Simulation summary

* (110) NiSi surface (space group Pmmn, no. 59), 6.6 Å film: r2SCAN workfunction 4.87 eV; vs experiment: NiSi (Pnma): work function = 4.7 eV
* (010) Ta₂HfC₃ surface (space group Immm, no. 71), 9.0 Å film: PBEsol workfunction 3.49 eV
* (112̄0) MoSiC₂ surface (space group R3m, no. 160), 4.7 Å film: PBE workfunction 4.67 eV
* 2H-WSSe (space group P6₃mc, no. 186), two-dimensional crystal, 4 layers: rev-vdW-DF2 (remark: doubtful) workfunction 3.45 eV
* (010) IrTiO₄ surface (space group P2₁/c, no. 14), 9.2 Å film: PW91 workfunction 6.54 eV
* (100) Pd₂GdP₂ surface (space group I4/mmm, no. 139), 8.2 Å film: r2SCAN workfunction 4.08 eV
* PdCo2Si6 (space group P-3m1), (10-11) surface, 6.2 Å film: LDA workfunction 5.20 eV
* (101̄0) ordered Sc₀.₅In₀.₅N surface (space group R3̄m, no. 166), 5.6 Å film: LDA workfunction 4.67 eV
* (010) TiSi surface (space group Cmmm, no. 65), 6.2 Å film: revPBE workfunction 3.19 eV
* NbNBr (space group P3m1, no. 156), two-dimensional crystal, 1 layer: LDA (remark: doubtful) workfunction 5.10 eV
* (100) LaSbTe surface (space group P4/nmm, no. 129), 6.6 Å film: PBEsol workfunction 4.16 eV
* (112̄0) BiSnCuAu surface (space group P3m1, no. 156), 6.5 Å film: PBEsol workfunction 4.49 eV
* LiRuGa2 (space group Fm-3m), (110) surface, 6.4 Å film: r2SCAN workfunction 4.39 eV
* (100) VTiO₄ surface (space group P4̄2₁m, no. 113), 9.1 Å film: vdW-DF-cx (remark: doubtful) workfunction 5.44 eV
* Sc4COCl4, neutral C-on-Cl antisite (site 1 of 2) in a sheet, 20-atom cell: r2SCAN (remark: doubtful) workfunction 4.71 eV
* La2Ni2I (space group P-6m2), (11-20) surface, 4.1 Å film: PBEsol workfunction 3.06 eV
* (100) NbTiO₄ surface (space group Cmmm, no. 65), 10.0 Å film: WC workfunction 5.06 eV
* ordered Zr₀.₅Ti₀.₅Te₂, two-dimensional crystal: r2SCAN+SOC workfunction 4.92 eV
* (001) Ta₂HfSi₆ surface (space group C222, no. 21), 6.6 Å film: WC workfunction 4.05 eV
* (110) SrB₆ surface (space group Pm3̄m, no. 221), 14.8 Å film: PBE (remark: doubtful: the cell isn't fully relaxed) workfunction 4.79 eV; vs experiment: SrB6 (Pm-3m): work function = 2.67 eV (thermionic emitter)
* AlCu (space group P4/mmm), (110) surface, 6.0 Å film: PBEsol workfunction 4.59 eV
* (001) rutile VO₂ surface (space group P4₂/mnm, no. 136), 4.3 Å film: PBE workfunction 4.93 eV; vs experiment: VO2 (P21/c): work function = 4.81 eV
* WMoSi4 (space group Cmme), (110) surface, 7.8 Å film: PBEsol workfunction 4.87 eV
* PdZnAl4 (space group I422), (100) surface, 9.3 Å film: r2SCAN workfunction 4.13 eV